DFT (LDA) gives wurtzite AlN alloyed with Ga and Lu at 4.17% and 4.17% of the cation sites, respectively (no applied stress, one SQS realization with cell contents Al<sub>44</sub>Ga<sub>2</sub>Lu<sub>2</sub>N<sub>48</sub>) (remark: the same calculation in r2SCAN+rVV10 missed its lab check) an electromechanical coupling factor kt² of 8.3 %.
r2SCAN+rVV10 gives dicobalt hexacarbonyl tert-butylacetylene adsorbed on amorphous Si3N4 with 4.3 NH2 and 4.3 NH per nm² (coverage 0.43 per nm², intact) (remark: one small patch, and a learned potential made the glass; the surface is metastable, as it has a lower form) a deformation energy of the substrate of 0.03 eV, an adsorbate strain energy (distortion/interaction analysis) of 0.05 eV, an E<sub>int</sub> between the deformed adsorbate and surface of -0.96 eV and an E<sub>ads</sub>,nl (nonlocal dispersion part of the adsorption energy) of -0.63 eV.
transition-state theory on optB88-vdW//r2SCAN+rVV10 predicts that the reaction OH* + imidazole → N2C3H3* + H2O on a-Al<sub>2</sub>O<sub>3</sub> (7.2 OH/nm²) (1.11 nm² slab cell, gas phase at 10 Pa) (remark: r2SCAN+rVV10 missed its lab check on sticking probabilities; one patch of a glass that a learned potential made; other bonds change too; the slab has a lower form) has a log10(net TOF / s⁻¹) at 150 °C, without competing reactions of -12.1, a log10(net TOF / s⁻¹) at 250 °C, without competing reactions of -6.7, a log10(net TOF / s⁻¹) at 350 °C, without competing reactions of -4.2 and a log10(net TOF / s⁻¹) at 450 °C, without competing reactions of -3.2.
r2SCAN on r2SCAN+rVV10 geometries predicts that a C atom (in C2H5S; bonded to 2 H, C and S) of the adsorbed product of the step OH* + EtSH → SEt* + H2O on hydroxylated hexagonal La<sub>2</sub>O<sub>3</sub>(0001) (10.0 OH/nm²) (adsorbed at a surface density of 0.83 × 10¹⁴ per cm²) (remark: one of several forms of this termination; the surface is metastable, as it has a lower form; the product may have lower forms; a little less sure, as it converged slowly) has a Bader charge of C with the core hole (hole charge included) of -1.05 e and a Bader electrons gained by the adsorbate upon core-hole creation (overestimates the charge transfer) of 0.17.